First-principles data

Q: What does r2SCAN meta-GGA give for F6NiRu (R-3, No. 148)?
A: The site magnetic moment (max.) is 1.68 μB and the magnetisation μ0M is 0.00 T.

Task: estimate the an independent-particle absorption spectrum (r2SCAN, shifted to HSE06's gap) result for Ca2NbO6Tm (Imm2, No. 44) (gap: HSE06, wavelength: 193, thickness: 500) (remark: 4f levels left out).
Answer: calculated absorption onset offset E_onset − Eg 0.53 eV, optical constant n at 193 nm 2.62 and 193 nm birefringence 0.445

Task: estimate the r2SCAN+rVV10 result for BaPdIn3 (Cmcm).
Answer: maximum zone-center phonon frequency without the nonanalytic correction 173 1/cm, wavenumber of the softest optical phonon 39 1/cm and frequency ω for in-phase motion of barium and its periodic copies 87 1/cm

Q: What does r2SCAN meta-GGA give for AlBV (Cmcm, No. 63)?
A: The atomic volume is 10.8 Å^3/atom.

Q: What does HSE06 with spin-orbit coupling give for Ba4GaI3 (C2/m, No. 12)?
A: The energy gap Eg from HSE06 with spin-orbit interaction is 0.00 eV, the E_inv (HSE06, negative for inverted bands) is 0.18 eV and the topological gap (HSE06) is 0.00 eV.

Task: estimate the r2SCAN meta-GGA result for Zn2Sn2As3N (C2).
Answer: atomic volume 21.7 Å^3/atom

Task: estimate the r2SCAN meta-GGA result for Ca2In3Ni4 (Cmce, No. 64).
Answer: magnetic moment per atom 0.00 μB per atom

Q: What does r2SCAN, for the best-conducting or the mean polarisation give for Ti5AlSb2 (I4/mcm) (remark: above a zero of ε1 at 1.68 eV that is too damped to count)?
A: The energy of the lowest-lying plasmon mode for the most conducting or the mean polarization is 17.73 eV.

Q: What does full matrix elements in PBEsol, on HSE06's bands give for Al2GeMgN4 (Pmn21, No. 31) (carriers: electrons)?
A: The electron mobility calculated with full electron–phonon matrix elements is 640 cm²/Vs.

Q: What does r2SCAN meta-GGA give for CrDy3O6 (R-3, No. 148)?
A: The G is 67 GPa and the modulus of elasticity is 176 GPa.

Task: estimate the r2SCAN+rVV10 result for Mg2S3Zn (Cc, No. 9).
Answer: αV/3 at room temperature (r2SCAN, full QHA) 5.5 10⁻⁶/K, percentage of the positive CTE contribution offset by negative-Grüneisen modes at room temperature (r2SCAN) 28 % and absolute difference between the r2SCAN+vdW mean linear thermal expansion coefficient at room temperature and 17 × 10⁻⁶/K 11.59 10⁻⁶/K

Q: What does r2SCAN meta-GGA give for Hf2N3Y2 (R-3m, No. 166) (remark: the magnetic order is undecided)?
A: The site magnetic moment (max.) is 0.07 μB, the magnetisation μ0M is 0.06 T and the spin polarization ratio at the Fermi energy (absolute value) is 9 %.